Calculated properties

| Compound | Symmetry | Method | Result |
|---|---|---|---|
| monoclinic HfV₂O₆ | No. 12 | r2SCAN+U+rVV10 | ρ_calc 5.26 g/cc; energy relative to the most stable decomposition products 85 meV per atom |
| trigonal Ta₈Hg₂Zn₂C₇ | No. 164 | DFT-r2SCAN | total magnetic moment per atom 0.00 μB/atom |